Formula, Space group, Functional, Result
NiBO3, R-3c, r2SCAN+U, magnitude of e²qQ/h at the B site 2.71 MHz; highest-frequency B NQR line 1.36 MHz; principal component of the electric field gradient at the oxygen site -10.4 ×10²¹ V/m²; electric field gradient asymmetry η at the oxygen nucleus 0.45; magnitude of e²qQ/h at the O site 6.42 MHz; highest-frequency O NQR line 1.85 MHz
Na3Sc3HfO8, R-3m, r2SCAN, magnitude of e²qQ/h at the Sc site 15.2 MHz; highest-frequency Sc NQR line 3.26 MHz; principal component of the electric field gradient at the hafnium site 21.2 ×10²¹ V/m²; electric field gradient asymmetry η at the hafnium nucleus 0.00; magnitude of e²qQ/h at the Hf site 1728 MHz; highest-frequency Hf NQR line 370 MHz
copper(II) hexafluorotitanate, P-1, r2SCAN+U, magnitude of e²qQ/h at the Ti site 27.6 MHz; highest-frequency Ti NQR line 5.91 MHz
KH2PO4, Fdd2, r2SCAN, magnitude of e²qQ/h at the H site 0.130 MHz; highest-frequency H NQR line 0.102 MHz; principal component of the electric field gradient at the phosphorus site -4.00 ×10²¹ V/m²; electric field gradient asymmetry η at the phosphorus nucleus 0.53
BaLaCu2Sb2, P-3m1, r2SCAN+rVV10, magnitude of e²qQ/h at the La site 2.22 MHz; highest-frequency La NQR line 0.475 MHz; principal component of the electric field gradient at the copper site 5.26 ×10²¹ V/m²; electric field gradient asymmetry η at the copper nucleus 0.00; magnitude of e²qQ/h at the Cu site 28.0 MHz; highest-frequency Cu NQR line 14.0 MHz
Sr2NiPtO6, P2_1/c, r2SCAN+U, magnitude of e²qQ/h at the Ni site 0.382 MHz; highest-frequency Ni NQR line 0.210 MHz
Sc4As3, I-43d, r2SCAN, magnitude of e²qQ/h at the As site 48.2 MHz; highest-frequency As NQR line 24.1 MHz
BaFe3Ge2, P6_3/mmc, r2SCAN, magnitude of e²qQ/h at the Ge site 1.80 MHz; highest-frequency Ge NQR line 0.299 MHz
Sc4IrBi2, I4/mcm, r2SCAN, magnitude of e²qQ/h at the Bi site 266 MHz; highest-frequency Bi NQR line 44.3 MHz
C2H8N2S2Zn2, Pbca, r2SCAN+rVV10, magnitude of e²qQ/h at the Zn site 6.01 MHz; highest-frequency Zn NQR line 1.77 MHz; principal component of the electric field gradient at the carbon site 2.45 ×10²¹ V/m²; electric field gradient asymmetry η at the carbon nucleus 0.32; principal component of the electric field gradient at the sulfur site -3.08 ×10²¹ V/m²; electric field gradient asymmetry η at the sulfur nucleus 0.60
CaCuIn, Pnma, r2SCAN, magnitude of e²qQ/h at the Cu site 20.8 MHz; highest-frequency Cu NQR line 10.5 MHz; principal component of the electric field gradient at the indium site -7.09 ×10²¹ V/m²; electric field gradient asymmetry η at the indium nucleus 0.73; magnitude of e²qQ/h at the In site 132 MHz; highest-frequency In NQR line 21.1 MHz
CaPd5In2, Immm, r2SCAN, magnitude of e²qQ/h at the In site 282 MHz; highest-frequency In NQR line 47.0 MHz
NiPdZn2, P4/mmm, r2SCAN, magnitude of e²qQ/h at the Pd site 82.6 MHz; highest-frequency Pd NQR line 24.8 MHz; principal component of the electric field gradient at the zinc site -1.32 ×10²¹ V/m²; electric field gradient asymmetry η at the zinc nucleus 0.00; magnitude of e²qQ/h at the Zn site 3.91 MHz; highest-frequency Zn NQR line 1.17 MHz
BaIrZn2, Cmcm, r2SCAN, magnitude of e²qQ/h at the Zn site 24.3 MHz; highest-frequency Zn NQR line 7.29 MHz
ScTiAs, I4/mmm, r2SCAN, magnitude of e²qQ/h at the Ti site 12.7 MHz; highest-frequency Ti NQR line 2.67 MHz; principal component of the electric field gradient at the arsenic site 2.30 ×10²¹ V/m²; electric field gradient asymmetry η at the arsenic nucleus 0.04; magnitude of e²qQ/h at the As site 17.3 MHz; highest-frequency As NQR line 8.66 MHz
Sc4HfRu, P4/mmm, r2SCAN, magnitude of e²qQ/h at the Ru site 60.1 MHz; highest-frequency Ru NQR line 18.0 MHz
NaSr2OsO6, P2_1/c, r2SCAN, magnitude of e²qQ/h at the Sr site 28.1 MHz; highest-frequency Sr NQR line 4.61 MHz
LaMnGa3, I-4m2, r2SCAN, magnitude of e²qQ/h at the Mn site 33.0 MHz; highest-frequency Mn NQR line 9.91 MHz
SrRuSn3, I4mm, r2SCAN, magnitude of e²qQ/h at the Ru site 33.8 MHz; highest-frequency Ru NQR line 10.1 MHz
CsLiSnCl4, P2_1/m, r2SCAN+rVV10, magnitude of e²qQ/h at the Li site 0.134 MHz; highest-frequency Li NQR line 0.071 MHz; principal component of the electric field gradient at the tin site -13.8 ×10²¹ V/m²; electric field gradient asymmetry η at the tin nucleus 0.02
SrNi2Ir3, P6/mmm, r2SCAN, magnitude of e²qQ/h at the Ni site 3.68 MHz; highest-frequency Ni NQR line 1.84 MHz
Bi2NiInO6, Pc, r2SCAN+U, magnitude of e²qQ/h at the In site 92.0 MHz; highest-frequency In NQR line 15.0 MHz
C12H9BrN4O, P-1, r2SCAN+rVV10, magnitude of e²qQ/h at the Br site 548 MHz; highest-frequency Br NQR line 274 MHz
BaRuCl6, C2/c, r2SCAN+rVV10, magnitude of e²qQ/h at the Ru site 187 MHz; highest-frequency Ru NQR line 56.1 MHz
TiZnAl2, P4/mmm, r2SCAN, magnitude of e²qQ/h at the Zn site 12.2 MHz; highest-frequency Zn NQR line 3.65 MHz; principal component of the electric field gradient at the aluminum site 2.31 ×10²¹ V/m²; electric field gradient asymmetry η at the aluminum nucleus 0.11; magnitude of e²qQ/h at the Al site 8.20 MHz; highest-frequency Al NQR line 2.45 MHz
CsRbNbF6, P-31c, r2SCAN, magnitude of e²qQ/h at the Rb site 13.5 MHz; highest-frequency Rb NQR line 6.74 MHz; principal component of the electric field gradient at the niobium site -9.59 ×10²¹ V/m²; electric field gradient asymmetry η at the niobium nucleus 0.00; magnitude of e²qQ/h at the Nb site 74.2 MHz; highest-frequency Nb NQR line 12.4 MHz
K2ZnGeTe4, I-42m, r2SCAN+rVV10, magnitude of e²qQ/h at the Zn site 2.89 MHz; highest-frequency Zn NQR line 0.866 MHz; principal component of the electric field gradient at the germanium site -0.70 ×10²¹ V/m²; electric field gradient asymmetry η at the germanium nucleus 0.00; magnitude of e²qQ/h at the Ge site 3.33 MHz; highest-frequency Ge NQR line 0.555 MHz
C12H16F6N2O4V2, P-1, r2SCAN+rVV10, magnitude of e²qQ/h at the V site 3.95 MHz; highest-frequency V NQR line 0.843 MHz
Sr2OBrCl, C2/m, r2SCAN+rVV10, magnitude of e²qQ/h at the Br site 35.7 MHz; highest-frequency Br NQR line 20.2 MHz; principal component of the electric field gradient at the chlorine site 2.42 ×10²¹ V/m²; electric field gradient asymmetry η at the chlorine nucleus 0.41; magnitude of e²qQ/h at the Cl site 4.78 MHz; highest-frequency Cl NQR line 2.46 MHz
LaCuMg2Se4, Cmcm, r2SCAN, magnitude of e²qQ/h at the Cu site 5.90 MHz; highest-frequency Cu NQR line 3.06 MHz; principal component of the electric field gradient at the magnesium site 0.24 ×10²¹ V/m²; electric field gradient asymmetry η at the magnesium nucleus 0.23; magnitude of e²qQ/h at the Mg site 1.17 MHz; highest-frequency Mg NQR line 0.348 MHz
CeEuCu4Si4, P4/mmm, r2SCAN, magnitude of e²qQ/h at the Cu site 6.77 MHz; highest-frequency Cu NQR line 3.52 MHz
InAl2SnSe6, C2/c, r2SCAN+rVV10, magnitude of e²qQ/h at the Al site 2.42 MHz; highest-frequency Al NQR line 0.656 MHz; principal component of the electric field gradient at the tin site -3.09 ×10²¹ V/m²; electric field gradient asymmetry η at the tin nucleus 0.16